Calculated properties

Task: estimate the PBEsol on r²SCAN geometries result for the model's only Hf atom bonded to four O and two Pt in the amorphous HfO2 in a stack of Pt(111)/a-HfO₂/Pt(111) (remark: atoms' shifts narrowly missed their lab check; one small model of the interface; the stack has a lower, rebuilt form; the shift's zero is unsure by a few tenths of an eV; the frozen core made Hf's shifts 21% too large in test molecules).
Answer: initial-state Hf 4f binding-energy shift (relative to the mean line 3 to 5.5 Å from the metal in the amorphous HfO2) -0.06 eV